First-principles data

| Compound | Symmetry | System | Method | Plasma frequency ωp of the free electrons [eV] |
|---|---|---|---|---|
| SrCaCu2O4 | Amm2 | - | r2SCAN, from the optical spectrum | 3.24 |
| PdGa | #221 | - | r2SCAN, from the optical spectrum | 7.51 |
| ordered Cs₀.₅Rb₀.₅Sn₂ | #216 | - | r2SCAN, from the optical spectrum | 6.23 |
| CaCdSn₂ | #123 | wavelength: 532, thickness: 10 | PBEsol, from the optical spectrum | 7.01 |
| Na4PtH4 | I4/m | - | r2SCAN+rVV10, from the optical spectrum | 3.77 |
| ordered Mg₂.₅Hg₁.₅Ga | #123 | - | r2SCAN, from the optical spectrum | 9.22 |
| Ni₅Te₄ | #25 | wavelength: 633, thickness: 10 | r2SCAN, from the optical spectrum | 2.96 |
| NbMoSi4 | P4/mmm | - | r2SCAN+rVV10, from the optical spectrum | 3.73 |